First-principles data

1. copper ferrite (CuFe2O4) in Imma: r²SCAN+U formation energy -1.4 eV/atom; vs observed: CuFe2O4 (phase not stated): formation enthalpy -230.69 kcal/mol (single crystal, 298 K)
2. NiSn in P63/mmc: r2SCAN formation energy -0.2 eV/atom; vs observed: NiSn (phase not stated): formation enthalpy -62.7 kJ/mol, or -0.325 eV/atom (298 K)
3. ferrous chloride (FeCl2) in P-3m1: r²SCAN+U+rVV10 formation energy -1.2 eV/atom; vs observed: FeCl2 (trigonal, R-3m): formation enthalpy -342 kJ/mol
4. ScHfSi in Ima2: r2SCAN formation energy -0.6 eV/atom
5. Mn2GeTaSe6 in P3: r²SCAN+rVV10 formation energy -0.7 eV/atom
6. BaIn2O4 in P21/c: r²SCANh formation energy -2.2 eV/atom
7. YNbCo in P4/mmm: r2SCAN formation energy 0.1 eV/atom
8. Ba2CeTi3H3O6 in P63/mmc: r2SCAN formation energy -2.5 eV/atom
9. AgAuIn3AsTe4 in C2: r²SCAN+rVV10 formation energy -0.3 eV/atom
10. La2VTe5 in P1: r²SCAN+rVV10 formation energy -1.4 eV/atom
11. TiGeO2 in P-1: r²SCAN+U formation energy -2.4 eV/atom
12. Sb2SiS5 in P-1: r²SCAN+rVV10 formation energy -0.5 eV/atom
13. Fe2VO5 in Cmc21: r²SCAN+U formation energy -1.9 eV/atom
14. Cr2WSe5 in P-3: r²SCAN+rVV10 formation energy -0.7 eV/atom
15. ErZrSbO5 in C2/m: r²SCAN+rVV10 formation energy -3.1 eV/atom
16. FeScSe3 in P-1: r²SCAN+rVV10 formation energy -1.1 eV/atom